Simulation summary

Within HSE06, Na migration by the interstitial mechanism in SiGe (F-43m) (ordered zinc-blende, charge +1) is found to have an E$_{mig}$ for 3D diffusion of 1.09 eV.

Li$_{\mathrm{Zn}}$ in MgHgZn$_{2}$Se$_{4}$ (I$\bar{4}$2m) (in the growth regime where the defect forms most readily) was studied in r2SCAN+rVV10 with HSE06 band edges (remark: further charges may be stable), where its formation energy (charge +1, Fermi level at VBM) equals 1.22 eV, its formation energy (charge 0, Fermi level at VBM) equals 0.96 eV and its formation energy (charge -1, Fermi level at VBM) equals 1.17 eV.

Within DD-RSH-CAM, S$_{\mathrm{i}}$ in α-La$_{2}$S$_{3}$ is found to have a (+2/0) charge transition level above the VBM of 0.85 eV, a (+2/0) charge transition level below the CBM of 1.06 eV, a (0/-2) charge transition level above the VBM of 1.89 eV and a (0/-2) charge transition level below the CBM of 0.03 eV.

Within r2SCAN with HSE06 band edges, N$_{\mathrm{O}}$ in MgSeO$_{4}$ (Cmcm) (Wyckoff position 8g (0.25, 0.47, 0.25)) (remark: further charges may be stable) is found to have a (0/-1) charge transition level above the VBM of 2.92 eV and a (0/-1) charge transition level below the CBM of 2.43 eV.

Within r2SCAN, the (001) facet of Sr$_{5}$Ga$_{6}$O$_{14}$ (P2$_{1}$/c) (terminated by a half layer of Sr over Sr) is found to have an outward displacement of the outermost Sr atoms relative to the slab centre of -0.56 Å.

P on Se's site in Ba2TeSe2 (I4/mmm) was studied in HSE06, where its (+1/0) charge transition level above the VBM equals 0.25 eV, its (+1/0) charge transition level below the CBM equals 1.72 eV, its (0/-1) charge transition level above the VBM equals 0.61 eV and its (0/-1) charge transition level below the CBM equals 1.35 eV.

Tm on Ca's site in CaZrSi2O7 (C2) was studied in HSE06 (remark: further charges may be stable; 4f levels left out), where its (+1/0) charge transition level above the VBM equals 5.80 eV and its (+1/0) charge transition level below the CBM equals 0.80 eV.

Within HSE06, the (11-1) surface of C6H8Ag2N4O6S (P-1) (ending in H (out of HO2) over CNO, 2 H, 2 O (out of HO2) and AgH, from the bulk band edges) is found to have an ionization energy of 6.8 eV.